Calculated properties

[binary-encounter-Bethe (BEB) theory on G0W0 levels//ωB97X-D3(BJ)] gaseous GeMe3F, name: fluorotrimethylgermane (remark: not checked against measurements): electron-impact ionisation rate coefficient for Maxwellian electrons at kT = 2 eV = 1.8e-16 m³/s, electron-impact ionisation rate coefficient for Maxwellian electrons at kT = 3 eV = 1.8e-15 m³/s, electron-impact ionisation rate coefficient for Maxwellian electrons at kT = 5 eV = 1.4e-14 m³/s, electron-impact ionisation rate coefficient for Maxwellian electrons at kT = 10 eV = 8.6e-14 m³/s
[binary-encounter-Bethe (BEB) theory on Hartree-Fock orbitals with an ωB97M-V threshold] gaseous VEtCl3, name: trichloro(ethyl)vanadium (remark: not checked against measurements; its ionization threshold is unsure): electron-impact ionisation rate coefficient for Maxwellian electrons at kT = 2 eV = 2.7e-16 m³/s, electron-impact ionisation rate coefficient for Maxwellian electrons at kT = 3 eV = 2.6e-15 m³/s, electron-impact ionisation rate coefficient for Maxwellian electrons at kT = 5 eV = 1.9e-14 m³/s
[binary-encounter-Bethe (BEB) theory on G0W0 levels//ωB97X-D3(BJ)] gaseous RuCpMe, name: (cyclopentadienyl)(methyl)ruthenium (remark: not checked against measurements): electron-impact ionisation rate coefficient for Maxwellian electrons at kT = 2 eV = 1.8e-15 m³/s, electron-impact ionisation rate coefficient for Maxwellian electrons at kT = 3 eV = 9.6e-15 m³/s, electron-impact ionisation rate coefficient for Maxwellian electrons at kT = 5 eV = 4.6e-14 m³/s, electron-impact ionisation rate coefficient for Maxwellian electrons at kT = 10 eV = 1.9e-13 m³/s
[binary-encounter-Bethe (BEB) theory on G0W0 levels//ωB97X-D3(BJ)] gaseous ICN, name: cyanogen iodide (remark: not checked against measurements): electron-impact ionisation rate coefficient for Maxwellian electrons at kT = 2 eV = 1.7e-16 m³/s, electron-impact ionisation rate coefficient for Maxwellian electrons at kT = 3 eV = 1.5e-15 m³/s, electron-impact ionisation rate coefficient for Maxwellian electrons at kT = 5 eV = 1.1e-14 m³/s, electron-impact ionisation rate coefficient for Maxwellian electrons at kT = 10 eV = 5.6e-14 m³/s
[binary-encounter-Bethe (BEB) theory on G0W0 levels//ωB97X-D3(BJ)] gaseous Fe(OH), name: hydroxoiron (remark: not checked against measurements; a ground state's spin is unsure): electron-impact ionisation rate coefficient for Maxwellian electrons at kT = 2 eV = 4.7e-16 m³/s, electron-impact ionisation rate coefficient for Maxwellian electrons at kT = 3 eV = 2.5e-15 m³/s, electron-impact ionisation rate coefficient for Maxwellian electrons at kT = 5 eV = 1.2e-14 m³/s, electron-impact ionisation rate coefficient for Maxwellian electrons at kT = 10 eV = 5e-14 m³/s
[binary-encounter-Bethe (BEB) theory on G0W0 levels//ωB97X-D3(BJ)] gaseous ZrF4(PMe3), name: tetrafluoro(trimethylphosphine)zirconium (remark: not checked against measurements): electron-impact ionisation rate coefficient for Maxwellian electrons at kT = 2 eV = 2.2e-16 m³/s, electron-impact ionisation rate coefficient for Maxwellian electrons at kT = 3 eV = 2.3e-15 m³/s, electron-impact ionisation rate coefficient for Maxwellian electrons at kT = 5 eV = 1.9e-14 m³/s, electron-impact ionisation rate coefficient for Maxwellian electrons at kT = 10 eV = 1.2e-13 m³/s
[binary-encounter-Bethe (BEB) theory on Hartree-Fock orbitals with an ωB97M-V threshold] gaseous PtBr2(CO)2, name: dibromodicarbonylplatinum (remark: not checked against measurements): electron-impact ionisation rate coefficient for Maxwellian electrons at kT = 2 eV = 5.2e-16 m³/s
[binary-encounter-Bethe (BEB) theory on G0W0 levels//ωB97X-D3(BJ)] gaseous Si2, name: disilicon (remark: not checked against measurements): electron-impact ionisation rate coefficient for Maxwellian electrons at kT = 2 eV = 1.1e-15 m³/s, electron-impact ionisation rate coefficient for Maxwellian electrons at kT = 3 eV = 6.2e-15 m³/s, electron-impact ionisation rate coefficient for Maxwellian electrons at kT = 5 eV = 2.7e-14 m³/s, electron-impact ionisation rate coefficient for Maxwellian electrons at kT = 10 eV = 9.8e-14 m³/s
[binary-encounter-Bethe (BEB) theory on G0W0 levels//ωB97X-D3(BJ)] gaseous SiH3(hmds), name: (bis(trimethylsilyl)amino)silane (remark: not checked against measurements): electron-impact ionisation rate coefficient for Maxwellian electrons at kT = 2 eV = 6.7e-16 m³/s, electron-impact ionisation rate coefficient for Maxwellian electrons at kT = 3 eV = 6.1e-15 m³/s, electron-impact ionisation rate coefficient for Maxwellian electrons at kT = 5 eV = 4.3e-14 m³/s, electron-impact ionisation rate coefficient for Maxwellian electrons at kT = 10 eV = 2.3e-13 m³/s
[binary-encounter-Bethe (BEB) theory on G0W0 levels//ωB97X-D3(BJ)] gaseous SiF3(hfac), name: trifluoro(hexafluoroacetylacetonato)silane (remark: not checked against measurements): electron-impact ionisation rate coefficient for Maxwellian electrons at kT = 2 eV = 9e-17 m³/s, electron-impact ionisation rate coefficient for Maxwellian electrons at kT = 3 eV = 1.2e-15 m³/s, electron-impact ionisation rate coefficient for Maxwellian electrons at kT = 5 eV = 1.2e-14 m³/s, electron-impact ionisation rate coefficient for Maxwellian electrons at kT = 10 eV = 9.3e-14 m³/s
[binary-encounter-Bethe (BEB) theory on G0W0 levels//ωB97X-D3(BJ)] gaseous MoO(OEt), name: ethoxooxomolybdenum (remark: not checked against measurements): electron-impact ionisation rate coefficient for Maxwellian electrons at kT = 2 eV = 5.6e-16 m³/s, electron-impact ionisation rate coefficient for Maxwellian electrons at kT = 3 eV = 3.7e-15 m³/s, electron-impact ionisation rate coefficient for Maxwellian electrons at kT = 5 eV = 2.1e-14 m³/s, electron-impact ionisation rate coefficient for Maxwellian electrons at kT = 10 eV = 1e-13 m³/s
[binary-encounter-Bethe (BEB) theory on G0W0 levels//ωB97X-D3(BJ)] gaseous GeF(NH2), name: amidofluorogermanium (remark: not checked against measurements): electron-impact ionisation rate coefficient for Maxwellian electrons at kT = 2 eV = 1.7e-16 m³/s, electron-impact ionisation rate coefficient for Maxwellian electrons at kT = 3 eV = 1.4e-15 m³/s, electron-impact ionisation rate coefficient for Maxwellian electrons at kT = 5 eV = 9.2e-15 m³/s, electron-impact ionisation rate coefficient for Maxwellian electrons at kT = 10 eV = 4.8e-14 m³/s
[binary-encounter-Bethe (BEB) theory on Hartree-Fock orbitals with an ωB97M-V threshold] gaseous ScEt2(NH2), name: amidodiethylscandium (remark: not checked against measurements): electron-impact ionisation rate coefficient for Maxwellian electrons at kT = 2 eV = 7.7e-16 m³/s, electron-impact ionisation rate coefficient for Maxwellian electrons at kT = 3 eV = 5e-15 m³/s, electron-impact ionisation rate coefficient for Maxwellian electrons at kT = 5 eV = 2.8e-14 m³/s, electron-impact ionisation rate coefficient for Maxwellian electrons at kT = 10 eV = 1.3e-13 m³/s
[binary-encounter-Bethe (BEB) theory on Hartree-Fock orbitals with an ωB97M-V threshold] gaseous Sc(NH2), name: amidoscandium (remark: not checked against measurements; its ionization threshold is unsure): electron-impact ionisation rate coefficient for Maxwellian electrons at kT = 2 eV = 2.9e-15 m³/s, electron-impact ionisation rate coefficient for Maxwellian electrons at kT = 3 eV = 1.1e-14 m³/s, electron-impact ionisation rate coefficient for Maxwellian electrons at kT = 5 eV = 3.4e-14 m³/s, electron-impact ionisation rate coefficient for Maxwellian electrons at kT = 10 eV = 1e-13 m³/s
[binary-encounter-Bethe (BEB) theory on G0W0 levels//ωB97X-D3(BJ)] gaseous YCl3(C2H4), name: trichloro(ethylene)yttrium (remark: not checked against measurements): electron-impact ionisation rate coefficient for Maxwellian electrons at kT = 2 eV = 4.2e-16 m³/s, electron-impact ionisation rate coefficient for Maxwellian electrons at kT = 3 eV = 3.9e-15 m³/s, electron-impact ionisation rate coefficient for Maxwellian electrons at kT = 5 eV = 2.7e-14 m³/s, electron-impact ionisation rate coefficient for Maxwellian electrons at kT = 10 eV = 1.4e-13 m³/s
[binary-encounter-Bethe (BEB) theory on G0W0 levels//ωB97X-D3(BJ)] gaseous IrH2Cl2, name: dichlorodihydridoiridium (remark: not checked against measurements): electron-impact ionisation rate coefficient for Maxwellian electrons at kT = 2 eV = 3.7e-16 m³/s, electron-impact ionisation rate coefficient for Maxwellian electrons at kT = 3 eV = 3.1e-15 m³/s, electron-impact ionisation rate coefficient for Maxwellian electrons at kT = 5 eV = 2e-14 m³/s, electron-impact ionisation rate coefficient for Maxwellian electrons at kT = 10 eV = 1e-13 m³/s
[binary-encounter-Bethe (BEB) theory on G0W0 levels//ωB97X-D3(BJ)] gaseous AsFCl, name: chlorofluoroarsenic (remark: not checked against measurements): electron-impact ionisation rate coefficient for Maxwellian electrons at kT = 2 eV = 2e-16 m³/s, electron-impact ionisation rate coefficient for Maxwellian electrons at kT = 3 eV = 1.6e-15 m³/s, electron-impact ionisation rate coefficient for Maxwellian electrons at kT = 5 eV = 1e-14 m³/s, electron-impact ionisation rate coefficient for Maxwellian electrons at kT = 10 eV = 5.5e-14 m³/s
[binary-encounter-Bethe (BEB) theory on Hartree-Fock orbitals with an ωB97M-V threshold] gaseous VI4, name: vanadium tetraiodide (remark: not checked against measurements; its ionization threshold is unsure): electron-impact ionisation rate coefficient for Maxwellian electrons at kT = 2 eV = 9.6e-16 m³/s, electron-impact ionisation rate coefficient for Maxwellian electrons at kT = 3 eV = 7.5e-15 m³/s
[binary-encounter-Bethe (BEB) theory on G0W0 levels//ωB97X-D3(BJ)] gaseous ZrCl2, name: zirconium dichloride (remark: not checked against measurements): electron-impact ionisation rate coefficient for Maxwellian electrons at kT = 2 eV = 7.6e-16 m³/s, electron-impact ionisation rate coefficient for Maxwellian electrons at kT = 3 eV = 4.6e-15 m³/s, electron-impact ionisation rate coefficient for Maxwellian electrons at kT = 5 eV = 2.4e-14 m³/s, electron-impact ionisation rate coefficient for Maxwellian electrons at kT = 10 eV = 1.1e-13 m³/s
[binary-encounter-Bethe (BEB) theory on G0W0 levels//ωB97X-D3(BJ)] gaseous SiCl(NH2)3, name: triaminochlorosilane (remark: not checked against measurements): electron-impact ionisation rate coefficient for Maxwellian electrons at kT = 2 eV = 3.6e-16 m³/s, electron-impact ionisation rate coefficient for Maxwellian electrons at kT = 3 eV = 3e-15 m³/s, electron-impact ionisation rate coefficient for Maxwellian electrons at kT = 5 eV = 2e-14 m³/s, electron-impact ionisation rate coefficient for Maxwellian electrons at kT = 10 eV = 1e-13 m³/s
[binary-encounter-Bethe (BEB) theory on G0W0 levels//ωB97X-D3(BJ)] gaseous Te(tBu)Cl, name: (tert-butyl)chlorotellurium (remark: not checked against measurements): electron-impact ionisation rate coefficient for Maxwellian electrons at kT = 2 eV = 9.7e-16 m³/s, electron-impact ionisation rate coefficient for Maxwellian electrons at kT = 3 eV = 6.3e-15 m³/s, electron-impact ionisation rate coefficient for Maxwellian electrons at kT = 5 eV = 3.5e-14 m³/s, electron-impact ionisation rate coefficient for Maxwellian electrons at kT = 10 eV = 1.6e-13 m³/s
[binary-encounter-Bethe (BEB) theory on G0W0 levels//ωB97X-D3(BJ)] gaseous Al(iPr)2, name: diisopropylaluminium (remark: not checked against measurements): electron-impact ionisation rate coefficient for Maxwellian electrons at kT = 2 eV = 1.1e-15 m³/s, electron-impact ionisation rate coefficient for Maxwellian electrons at kT = 3 eV = 6.7e-15 m³/s, electron-impact ionisation rate coefficient for Maxwellian electrons at kT = 5 eV = 3.7e-14 m³/s, electron-impact ionisation rate coefficient for Maxwellian electrons at kT = 10 eV = 1.7e-13 m³/s
[binary-encounter-Bethe (BEB) theory on G0W0 levels//ωB97X-D3(BJ)] gaseous SeMe(OSiMe3), name: methyl(trimethylsiloxo)selenium (remark: not checked against measurements): electron-impact ionisation rate coefficient for Maxwellian electrons at kT = 2 eV = 7.1e-16 m³/s, electron-impact ionisation rate coefficient for Maxwellian electrons at kT = 3 eV = 5.2e-15 m³/s, electron-impact ionisation rate coefficient for Maxwellian electrons at kT = 5 eV = 3.2e-14 m³/s, electron-impact ionisation rate coefficient for Maxwellian electrons at kT = 10 eV = 1.6e-13 m³/s
[binary-encounter-Bethe (BEB) theory on G0W0 levels//ωB97X-D3(BJ)] gaseous Ti(NEtMe), name: (ethylmethylamido)titanium (remark: not checked against measurements; a ground state's spin is unsure): electron-impact ionisation rate coefficient for Maxwellian electrons at kT = 2 eV = 2.2e-15 m³/s, electron-impact ionisation rate coefficient for Maxwellian electrons at kT = 3 eV = 9.8e-15 m³/s, electron-impact ionisation rate coefficient for Maxwellian electrons at kT = 5 eV = 4e-14 m³/s, electron-impact ionisation rate coefficient for Maxwellian electrons at kT = 10 eV = 1.5e-13 m³/s